Computed values

formula, symmetry, system, expt., theory, remark, result
AuCuSn8, "C222, No. 21", "Sb at the Sn position (SbSn) (site 2 of 2), 12.5% Sb", -, PBEsol, -, DOS within ~0.4 eV of E_F 0.435 states/eV per atom
HfZrN2, "P4/mmm, No. 123", "neutral N monovacancy (VN) (next to 4 Hf and 2 Zr), under -0.8% of biaxial strain in the (001) plane, 32-atom cell", -, PBEsol, -, mean radial displacement of the defect's first coordination shell (positive outward) 0.018 Å; displacement d_max of the most displaced host atom 0.036 Å
Hf2SnS5O, -, free-standing 2D crystal, -, PBEsol, -, reciprocal of the direction-averaged inverse hole effective mass 0.332 mₑ; mixing enthalpy ΔH_mix with respect to Hf2SnS6 and Hf2SnO6 in the same 2D structure 42.70 meV/atom
SrZn2Ag, "P4/mmm, No. 123", "(110) surface plane, 9.7 Å film", -, r2SCAN, -, DOS within ~0.2 eV of E_F 0.540 states/eV per atom
CuPN2, I-42d, "(110) surface, 9.3 Å film", -, LDA, -, electron affinity 4.32 eV
TiO2-II, Pbcn, "(010) surface, 5.6 Å film", "TiO2 (rutile, P42/mnm): mean surface energy = 2.2 J/m² (anhydrous surface)", MACE-MPA-0 (machine-learned potential), -, γ_surf 0.68 J m⁻²
Si, "R-3m, No. 166", "neutral interstitial O (O_i), under -2% of biaxial strain in the (111) plane, 32-atom cell, from the pure elements", -, PW91, doubtful: it includes the strain energy of another functional's geometry, defect formation energy -2.27 eV
KHInBP2O9, P-1, -, -, SevenNet-l3i5 (machine-learned potential), -, V/N 12.6 Å³ per atom
Al2InGaO6, R3, "Zn substituting for Ga, 1 in 4", -, SCAN, -, cell spin magnetic moment 1 μ_B; maximum spin magnetic moment on a single atom 0.096 μ_B
beta-AuSe, -, "neutral Se-on-Au antisite (SeAu) (2-fold site), 36-atom cell, Se-rich", -, PET-OMAD-S (machine-learned potential), doubtful: it includes the strain energy of another functional's geometry, defect formation energy 0.38 eV
InGaSSe, -, free-standing 2D crystal, -, r2SCAN, doubtful, electron affinity 3.86 eV
TeSe, P4/mmm, "(110) surface, 11.6 Å film", -, MS2, doubtful: it includes the strain energy of another functional's geometry, γ_surf 0.14 J m⁻²
In4Te2SeS, Cm, "sheet, 2 layers", -, PET-MAD-S 1.6+D3(BJ) (machine-learned potential), -, cleavage energy E_cl 0.31 J m⁻²
ScGaN2, "P3m1, No. 156", "(11-20) surface plane, 5.1 Å film", -, PBE, -, ionization potential 4.42 eV
BiSbSeTe2, -, "neutral Sb monovacancy (VSb) in a sheet, 20-atom cell", -, HSE06, "doubtful: the cell, or its vacuum, may be too small for this result", E_vac − E_F 5.50 eV
GeSi2C2Sn, "P3m1, No. 156", -, -, PBEsol, doubtful: it includes the strain energy of another functional's geometry, formation energy from the elements 0.40 eV per atom